DFT results

Q: What does MACE-MPA-0 (machine-learned potential) give for tetragonal Sr2HfZrO6 (No. 87) (remark: doubtful: the cell and its end members may not have kept one structure)?
A: The mixing enthalpy with respect to I4/mcm SrHfO3 and I4/mcm SrZrO3 is 0.895 meV per atom.

Q: What does HSE06 hybrid DFT give for a Zr-for-Sc substitution (Zr_{Sc}) in orthorhombic ScInN2 (No. 26) (on 1 of 8 sublattice sites) (remark: doubtful: it includes the strain energy of another functional's geometry)?
A: The ΔE_sub is 1.04 eV.

Task: estimate the HSE06@PBE result for the (101) surface of Ge2Si (I41/amd) (7.7 Å film, hydrogen-capped).
Answer: ionization potential 4.88 eV

Task: estimate the DFT-LDA result for a Ge-for-Ga substitution (Ge_{Ga}) (next to 1 Au and 2 Ga) in monoclinic Sc3Au2Ga4 (No. 12) (on 1 of 16 sublattice sites).
Answer: D(E) averaged from about 0.4 eV below to about 0.4 eV above EF 0.487 states/eV per atom

Task: estimate the r2SCAN+D4 result for orthorhombic CsKAs3 (No. 69).
Answer: average electron effective mass 0.51 m₀

Q: What does r2SCAN meta-GGA give for the neutral Ti vacancy (V_{Ti}) in tetragonal TiNbZn2 (No. 123) (32-atom supercell)?
A: The D(E) averaged from about 0.4 eV below to about 0.4 eV above EF is 0.715 states/eV per atom.

Task: estimate the DFT (PBEsol) result for Ta2Nb5MoAsP7 (Cm) (close pair).
Answer: calculated HOMO-LUMO gap 0.000 eV

Task: estimate the DFT (PBEsol) result for a monoclinic Au6Ag5Ge(010) slab (No. 12) (13.0 Å thick film).
Answer: specific surface energy 1.15 J/m2

Task: estimate the HSE06 hybrid DFT result for neutral antisite Ga on the In sublattice (Ga_{In}) in orthorhombic In2Ga3N5 (No. 44) (30-atom supercell).
Answer: mean outward NN displacement Δr around the defect -0.150 Å and maximum host-atom displacement 0.161 Å

Q: What does DFT (PBEsol) give for a tetragonal Mg2SSe(110) slab (No. 122) (10.2 Å thick film)?
A: The ionization potential is 6.22 eV.

Q: What does HSE06 hybrid DFT give for monoclinic SnGe7Te4 (No. 8) (remark: doubtful: it includes the strain energy of another functional's geometry)?
A: The formation energy per atom is 0.04 eV per atom.

Q: What does optPBE-vdW give for a rhombohedral Mg2LaZn2Sn2(11-20) slab (No. 166) (11.7 Å thick film) (remark: doubtful: it includes the strain energy of another functional's geometry)?
A: The specific surface energy is 0.63 J/m2.

Q: What does HSE06 hybrid DFT give for a tetragonal RbScO2(110) slab (No. 122) (8.4 Å thick film)?
A: The electron affinity (EA) is 1.24 eV.

Task: estimate the TM result for a tetragonal YZrN2(110) slab (No. 123) (7.0 Å thick film) (remark: doubtful: it includes the strain energy of another functional's geometry).
Answer: specific surface energy 1.42 J/m2

Task: estimate the r2SCAN meta-GGA result for a Br-for-S substitution (Br_{S}) (site 3 of 3) in trigonal HfZrS3Te (No. 164) (on 1 of 18 sublattice sites).
Answer: D(E) averaged from about 0.4 eV below to about 0.4 eV above EF 0.273 states/eV per atom

Q: What does OFR2 give for a Sn-for-P substitution (Sn_{P}) (next to 3 Al and 1 Ga) in triclinic Ga2AlPSb2 (No. 1) (on 1 of 6 sublattice sites) (remark: doubtful: it includes the strain energy of another functional's geometry)?
A: The ΔE_sub is 1.44 eV.

Q: What does DFT (PBEsol) give for rhombohedral Co3Ni3Cu (No. 160)?
A: The D(E) averaged from about 0.4 eV below to about 0.4 eV above EF is 1.098 states/eV per atom, the spin polarisation near the Fermi level is -59.20 % and the largest local magnetic moment (spin contribution) is 1.716 μB.

Task: estimate the r2SCAN meta-GGA result for an orthorhombic YGe2NbO6(010) slab (No. 38) (12.4 Å thick film).
Answer: ionization potential 6.30 eV

Q: What does DFT-LDA give for a Sb-for-Se substitution (Sb_{Se}) in a sheet of Ga2SeS (on 1 of 8 sublattice sites)?
A: The ionization potential is 5.56 eV.

Task: estimate the HSE06 hybrid DFT result for orthorhombic MgB4 (No. 62).
Answer: calculated maximum gap around the Fermi energy 0.692 eV and calculated HOMO-LUMO gap 0.692 eV

Q: What does PET-OMat-S (machine-learned potential) give for orthorhombic ZrNiSi (No. 62)?
A: The volume per atom is 15.0 Å³/atom.

Q: What does PBEsol+DMFT give for a S-for-O substitution (S_{O}) (site 1 of 2) in tetragonal Ba2SrFeO6 (No. 87) (on 1 of 24 sublattice sites)?
A: The maximum dynamically screened moment of a d shell in the paramagnetic state is 2.742 μB and the largest equal-time local magnetic moment of any d shell is 3.031 μB.

Task: estimate the HSE06 hybrid DFT result for a Gd-for-Ti substitution (Gd_{Ti}) in rock-salt TiC (on 1 of 16 sublattice sites) (remark: doubtful: it includes the strain energy of another functional's geometry).
Answer: ΔE_sub 4.73 eV

Q: What does r2SCAN+rVV10 give for monoclinic HfTiNi2 (No. 11)?
A: The volume per atom is 14.6 Å³/atom.